Calculations on HfSnS2Se2 (No. 6) (under 3 GPa pressure) with PBE+D3(BJ) yield a volume per atom of 22.1 Å³ per atom. Calculations on Ba3TaTi2O9 (No. 123) with r²SCAN yield a total magnetic moment per atom of 0.05 μB per atom. With PBEsol, we obtain for MnFe4Pt2Ni3 (P4mm) a density of states N(E) averaged over approximately E_F ± 0.2 eV of 0.828 states/eV per atom, a spin polarisation near the Fermi level of -45.82 % and a maximum spin magnetic moment on a single atom of 3.275 μB. Calculations on TaNb2CN2 (No. 12) with MACE-MPA-0 (machine-learned potential) yield a lowest optical-branch frequency at the BZ center (negative for an imaginary mode) of -101.2 1/cm. With PET-OMat-S (machine-learned potential), we obtain for Ca3CSe (Pm-3m) a G_VRH of 42.22 GPa, a Young's modulus E in the Hill approximation of 98.46 GPa, an elastic constant C11 of 123.4 GPa, an elastic constant C12 of 12.03 GPa, an elastic constant C44 of 35.05 GPa and a polycrystalline Poisson's ratio ν (Hill average) of 0.166. Calculations on Ge2Si (No. 119) (biaxially strained by +2% in the (001) plane) with MACE-MPA-0 (machine-learned potential) yield a volume per atom of 22.6 Å³ per atom. With r²SCAN, we obtain for ordered Sr0.5Ca0.5O (No. 123) a Θ_D (elastic) of 529.0 K. With PET-MAD-S 1.6 (machine-learned potential), we obtain for CsGeBrI2 (No. 25) a heat of formation of -1.17 eV atom⁻¹.